Calculated properties

compound & space group & system & functional & remark & formation energy (EF = Eg/2) [eV] \\
\hline
B3 magnesium telluride & - & Fe(Mg), in the growth that favours it most & r²SCAN+rVV10 with HSE06 band edges & - & 0.61 \\
orthorhombic silver metagermanate & P2₁2₁2₁ & Cl(O), site 4a at 0.15 0.92 0.96, in equilibrium with the phases into which the crystal would decompose & r²SCAN with HSE06 band edges & further charges may be stable & 1.83 \\